DFT results

## tetragonal Li<sub>2</sub>Sc<sub>2</sub>Pd<sub>2</sub>PbSn in #115
DFT-HSE06 results
calculated electronic band gap: 0.52 eV

## rhombohedral sodium strontium bismuth oxide (NaSr<sub>3</sub>BiO<sub>6</sub>) in #167
DFT-HSE06 results
calculated electronic band gap: 3.53 eV

## Na8CmO6 in P-1
DFT-r2SCAN results
calculated electronic band gap: 0.40 eV

## BaCo2P2 in P3221
DFT-HSE06 results
calculated electronic band gap: 0.61 eV

## La3Ag4Au4 in Immm
DFT-r2SCAN results
calculated electronic band gap: 0.00 eV

## triclinic C<sub>18</sub>H<sub>16</sub>MnN<sub>5</sub>O<sub>4</sub> in #2
DFT-HSE06 results
calculated electronic band gap: 3.05 eV

## orthorhombic cesium titanium tin oxide (Cs<sub>2</sub>TiSnO<sub>4</sub>) in #59
DFT-HSE06 results
calculated electronic band gap: 3.81 eV

## hexagonal strontium silver gold phosphide (Sr<sub>2</sub>AgAuP<sub>2</sub>) in #187
DFT-r2SCAN results
calculated electronic band gap: 0.00 eV

## rhombohedral cesium yttrium neptunium sulfide (Cs<sub>4</sub>Y<sub>3</sub>NpS<sub>8</sub>) in #166
DFT-HSE06 results
calculated electronic band gap: 1.82 eV

## Ba2GeSi3O10 in P21
DFT-HSE06 results
calculated electronic band gap: 6.10 eV

## triclinic C<sub>24</sub>H<sub>22</sub>N<sub>4</sub>O<sub>8</sub>S<sub>2</sub> in #2
DFT-HSE06 results
calculated electronic band gap: 3.47 eV

## K4MnBr6 in R-3c
DFT-HSE06 results
calculated electronic band gap: 4.77 eV

## orthorhombic lithium cerium hafnium nitride (LiCeHf<sub>2</sub>N<sub>4</sub>) in #63
DFT-HSE06 results
calculated electronic band gap: 0.00 eV

## triclinic manganese titanium telluride (MnTi<sub>5</sub>Te<sub>10</sub>) in #2
DFT-HSE06 results
calculated electronic band gap: 0.00 eV

## monoclinic strontium iridium antimonide (SrIr<sub>2</sub>Sb<sub>2</sub>) in #11
DFT-HSE06 results
calculated electronic band gap: 0.00 eV

## triclinic PdClF<sub>2</sub> in #1
DFT-r2SCAN results
calculated electronic band gap: 0.47 eV

## PbCd6O8 in Fm-3m
DFT-HSE06 results
calculated electronic band gap: 1.28 eV

## Mg4SiS6 in Cc
DFT-HSE06 results
calculated electronic band gap: 3.81 eV

## K5OIBr2 in Immm
DFT-HSE06 results
calculated electronic band gap: 2.54 eV

## MgO in P42/mnm
DFT-HSE06 results
calculated electronic band gap: 5.12 eV
experiment: MgO (Fm-3m): band gap 7.8 eV (direct)

## orthorhombic intermetallic VMn<sub>2</sub>Co<sub>3</sub> in #65
DFT-r2SCAN results
calculated electronic band gap: 0.00 eV

## orthorhombic sodium aluminum hydride (NaAlH<sub>4</sub>) in #63
DFT-HSE06 results
calculated electronic band gap: 6.03 eV

## monoclinic sodium cadmium oxide (Na<sub>2</sub>CdO<sub>2</sub>) in #14
DFT-HSE06 results
calculated electronic band gap: 2.27 eV

## triclinic MgH<sub>2</sub>P<sub>2</sub>O<sub>6</sub>·4H<sub>2</sub>O in #2
r2SCAN+rVV10 results
calculated electronic band gap: 5.97 eV